First-principles data

[OFR2] Hf2Pt9Bi (space group P4/mmm), neutral Pt vacancy (site 3 of 4), 24-atom cell, from the pure elements (remark: doubtful: it includes the strain energy of another functional's geometry): ΔEf = 2.08 eV
[HSE06] PbMgSSe (space group P2/m), neutral point defect Pb_S, 32-atom simulation cell, with respect to the elemental phases (remark: doubtful: it includes the strain energy of another functional's geometry): ΔEf = 3.71 eV
[HSE06] FeCa3N3 (space group P6_3/m), neutral point defect v_N, 28-atom simulation cell, with respect to the elemental phases (remark: doubtful: it includes the strain energy of another functional's geometry): ΔEf = 1.31 eV
[LDA] AlCoSi (space group F-43m), neutral point defect v_Si, 24-atom simulation cell, with respect to the elemental phases (remark: doubtful: it includes the strain energy of another functional's geometry): ΔEf = 3.32 eV
[HSE06] InHf4Te8 (space group R-3m), neutral point defect v_Hf (site 1 of 2), 26-atom simulation cell, with respect to the elemental phases (remark: doubtful: it includes the strain energy of another functional's geometry): ΔEf = 2.51 eV
[PET-MAD-S 1.6 (machine-learned potential)] Sn2Pb8S5Se5 (space group P-1), neutral point defect S_Se (site 1 of 3), 40-atom simulation cell, with respect to the elemental phases: ΔEf = -0.03 eV
[PBEsol] Zn4Cd3Se7 (space group R3), neutral point defect O_i, 28-atom simulation cell, with respect to the elemental phases: ΔEf = 0.00 eV
[r2SCAN+rVV10] Ni3La4Sb8 (space group P-4m2), neutral point defect v_Ni (site 2 of 3), 30-atom simulation cell, with respect to the elemental phases: ΔEf = 0.14 eV
[LDA] SnPb3S4 (space group Pm), neutral point defect v_S (site 4 of 4), 32-atom simulation cell, with respect to the elemental phases (remark: doubtful: it includes the strain energy of another functional's geometry): ΔEf = 2.46 eV
[PBEsol] CoMnP6 (space group C2/m), neutral point defect v_P (site 2 of 4), 32-atom simulation cell, with respect to the elemental phases: ΔEf = 2.78 eV
[PBEsol] Ni2W3N (space group P4_132), neutral point defect v_Ni, 24-atom simulation cell, with respect to the elemental phases: ΔEf = 2.87 eV
[OFR2] In3PtIr2Mg3 (space group P-62m), neutral point defect Pt_Ir, 27-atom simulation cell, with respect to the elemental phases (remark: doubtful: it includes the strain energy of another functional's geometry): ΔEf = -0.79 eV